DFT (r2SCAN) gives NbHfSc$_{2}$Ge$_{2}$ [P$\bar{4}$m2, no. 115] (on the lattice of Sc2TiNbGe2) a mean nearest-neighbor separation of 2.769 Å and a mean Hf-site bond distance (CN = 8) of 2.784 Å.
hybrid DFT (HSE06) gives CsIO$_{3}$ [R3m, no. 160] (on the lattice of RbIO3) a mean nearest-neighbor separation of 2.071 Å and a mean Cs-site bond distance (CN = 12) of 3.271 Å.
DFT (PBEsol) predicts that FeEu$_{2}$H$_{6}$ [Fm$\bar{3}$m, no. 225] (+1% biaxial strain in the (001) plane, other dimensions held) has a mean nearest-neighbor separation of 1.821 Å, a shortest center-to-vertex distance in the Fe coordination polyhedron of 1.616 Å and a first-shell Fe bond distance (max.) of 1.617 Å.
DFT (r2SCAN) predicts that Ti2N2O [I4/mmm] (on the lattice of Zr2N2O) has a mean nearest-neighbor separation of 2.040 Å and a mean Ti-site bond distance (CN = 5) of 2.122 Å.
DFT (r2SCAN) predicts that PtPdTi$_{6}$ [Pm$\bar{3}$, no. 200] (+2.25% biaxial strain in the (110) plane, other dimensions held) has a mean nearest-neighbor separation of 2.597 Å, a shortest center-to-vertex distance in the Pt coordination polyhedron of 2.799 Å and a first-shell Pt bond distance (max.) of 2.880 Å.
DFT (r2SCAN) gives PbPtS [Pca2$_{1}$, no. 29] (on the lattice of PtSnS) a mean nearest-neighbor separation of 2.495 Å and a mean Pb-site bond distance (CN = 4) of 2.678 Å.
DFT (r2SCAN) gives CuAl [Cmcm, no. 63] (on the lattice of SnCu) a mean nearest-neighbor separation of 2.619 Å and a mean Al-site bond distance (CN = 7) of 2.787 Å.
DFT (r2SCAN) gives Pt5Au [P4/mmm] (+2.4% biaxial strain in the (001) plane, other dimensions held) a mean nearest-neighbor separation of 2.815 Å, a shortest center-to-vertex distance in the Pt coordination polyhedron of 2.802 Å and a first-shell Pt bond distance (max.) of 2.933 Å.